Pt$_4$Co$_5$Mn [P2$_1$/m] by r2SCAN => net magnetic moment 1.5 μB/atom
Cu3Au-type Ni$_3$Mn by r2SCAN => largest atomic moment 3.54 μB, magnetisation 1.45 T, size of the spin polarisation at Fermi level 30 %, lead of parallel spins over the best other order 92 meV per magnetic atom; vs measured: ordered moment = 3.18 μB (powder, for Mn, ordered, W = 0.905, neutron diffraction), saturation magnetisation = 1.09 T (0 K, atomically ordered, absolute saturation)
MgLi$_4$Ge$_2$Se$_7$ [Cc] by HSE06 => theoretical band gap 2.9 eV
Li2BaSrSb2 [P-3m1] by r2SCAN => volume 30 Å³/atom
Na$_3$LaO$_6$ [P1] by DD-RSH-CAM with spin-orbit coupling => theoretical band gap 7.6 eV
Cu$_2$Sc$_6$O(110) [P2$_1$/c] by r²SCAN+rVV10 => surface energy 1.8 J/m2
spinel Al$_2$HgS$_4$(210) by r2SCAN => surface energy 0.6 J/m2
SrCaYAgHg2O6 [P21/m] by an optimally tuned hybrid (PBE-based) => tuned share of exact exchange at short range 26.1 %, spread of the Wannier function that it's tuned on 1.21 Å²
Nb3Sb2Te5 [I-43m] by r²SCAN+rVV10 => density 8.03 g/cm³, energy above competing phases -21 meV/atom, cohesive energy 4.30 eV/atom
TlCs$_{36}$Br$_{39}$ [Pmm2] by r²SCAN+rVV10 => density 4.34 g/cm³, energy above competing phases 29 meV/atom, cohesive energy 3.12 eV/atom
SnPt$_2$Y(10$\bar{1}$3) [P6$_3$/mmc] by r2SCAN => work function 3.9 eV
Ba$_4$Cu$_3$O$_9$C [R3m] by r²SCAN+U => density 5.96 g/cm³